Calculated properties

1. Ti4PN2 (No. 63): r2SCAN nearest neighbours (Ti–N) 2.03 Å, nearest neighbours (Ti–P) 2.42 Å
2. HfZrPt4Al2 (P-6m2): r2SCAN bulk modulus 196 GPa
3. IrWSe4 (No. 8): r2SCAN+rVV10 elastic constant (C11) 41.0 GPa, elastic constant (C12) 18.4 GPa, elastic constant (C13) 19.7 GPa, elastic constant (C22) 131 GPa, elastic constant (C23) 54.2 GPa, elastic constant (C33) 162 GPa
4. Sc3Se (No. 62): r2SCAN largest spin moment within a sphere 0.24 μB, mean spin splitting in the top 1 eV of filled states 0.030 eV, mean spin splitting in the bottom 1 eV of empty states 0.031 eV, largest spin polarisation of a current 16 %, best other order less best altermagnet 12 meV per magnetic atom
5. TaFeRuGe (No. 216): r2SCAN electrons per atom (filled shells, Ge 4s) 1.3, band centre from the Fermi level (filled shells, Ge 4s) -10.35 eV, electrons per atom (filled shells, Ge 4p) 3.0, band centre from the Fermi level (filled shells, Ge 4p) -4.76 eV
6. Ti2PdN (No. 160): r2SCAN states at the Fermi level 0.75 per eV per atom
7. K3HoV2O8 (P-3m1): r2SCAN field gradient Vzz (V) -2.78 ×10²¹ V/m², field gradient's asymmetry (V) 0.00, quadrupole coupling size (V) 3.49 MHz, highest NQR line (V) 0.748 MHz
8. Ca3Au4Zn4 (No. 71): r2SCAN interband ε2 (3 eV) 4.8, interband ε2 (5 eV) 5.2
9. Ba2AcNbO6 (No. 148): r2SCAN volume 16.8 Å³/atom
10. Y2Bi2O7 (No. 4): r2SCAN elastic constant (C11) 162 GPa, elastic constant (C12) 68.7 GPa, elastic constant (C13) 76.3 GPa, elastic constant (C22) 184 GPa, elastic constant (C23) 80.3 GPa, elastic constant (C33) 181 GPa
11. Sc5Mg2Hf (No. 139): r2SCAN permittivity at 633 nm (ε1) -2.9, permittivity at 633 nm (ε2) 21
12. ordered CoPtGe0.5Si0.5 (No. 99): r2SCAN Curie temperature 225 K, mean field temperature 451 K, Curie Weiss temperature 451 K, magnon bandwidth 600 meV